Computed values

## H-Ge(100) (2×1, singly terminated dimer atoms) relative to a-SiO<sub>2</sub> at a surface OH coverage of 4.1 nm⁻², initial uptake of methylsilane with no inhibitor, P<sub>prec</sub> = 10 Pa
transition-state theory on r2SCAN+rVV10 (no better than guessing on published processes) results
remark: this method missed its lab check on sticking probabilities; first steps on ideal surfaces, not a film's selectivity; one patch of a glass that a learned potential made; the slab has a lower form; this approach missed its lab check on selectivity
log10 of the uptake rate on hydrogen-terminated germanium relative to SiO<sub>2</sub> at 400 °C: -3.5
log10 of the uptake rate on hydrogen-terminated germanium relative to SiO<sub>2</sub> at 500 °C: -2.9
log10 of the uptake rate on hydrogen-terminated germanium relative to SiO<sub>2</sub> at 600 °C: -2.4